Within r2SCAN+rVV10 shifted to the HSE06 gap, PdSiSeS₂ (C2/m) is found to have a refractive index at 589 nm for light polarized at 5° to a of 2.50, a real part of the refractive index for E ∥ b at 589 nm of 3.13 and a refractive index n for 589 nm light polarised almost normal to the a–b plane of 3.20.

MnSO₄ (C2/c) was studied in r2SCAN+U shifted to the HSE06 gap, where its real part of the refractive index for E ∥ b at 589 nm equals 1.61, its refractive index at 589 nm for light polarized at 46° to a equals 1.63 and its refractive index at 39° from [001] at a wavelength of 589 nm equals 1.68.

VP₂O₇ (C2/c) was studied in r2SCAN+U shifted to the HSE06 gap, where its refractive index (589 nm, nearly ⊥ bc plane) equals 1.65, its refractive index at 5° from [001] at a wavelength of 589 nm equals 1.67 and its real part of the refractive index for E ∥ b at 589 nm equals 1.84.

Within r2SCAN shifted to the HSE06 gap+SOC, LiTl₂AgTe₄ (lithium thallium silver telluride) (I4̄) is found to have a n⊥c (λ = 589 nm) of 3.08 and a c-axis refractive index at 589 nm of 3.07.

Within r2SCAN shifted to the HSE06 gap, LiAlOS (Pmc2₁) is found to have a refractive index along the a axis at 589 nm of 1.95, a real part of the refractive index for E ∥ b at 589 nm of 1.88 and a c-axis refractive index at 589 nm of 1.85.

Within r2SCAN+U+rVV10 shifted to the HSE06 gap, TlBiVCl₆ (thallium bismuth vanadium chloride) (P3̄1c) is found to have a n⊥c (λ = 589 nm) of 2.03 and a c-axis refractive index at 589 nm of 1.99.

MgFe4(PO4)4 (P-1) was studied in r2SCAN+U shifted to the HSE06 gap, where its refractive index at 589 nm for light polarized at 46° to a equals 1.87, its refractive index at 43° from [001] at a wavelength of 589 nm equals 1.90 and its index of refraction at 5° to the b-axis for a wavelength of 589 nm equals 1.99.

In₃GaO₆ (indium gallium oxide) (R3̄) was studied in r2SCAN shifted to the HSE06 gap, where its n⊥c (λ = 589 nm) equals 2.03 and its c-axis refractive index at 589 nm equals 2.01.